Calculated properties

PBE run on As3Cd4Rb in R-3m, (11-20) surface plane, 6.7 Å slab (remark: doubtful: it includes the strain energy of another functional's geometry) finished: surface energy = 0.43 J/m²
PBEsol run on La8O4SSe7 in P1 finished: volume = 23.5 Å³ per atom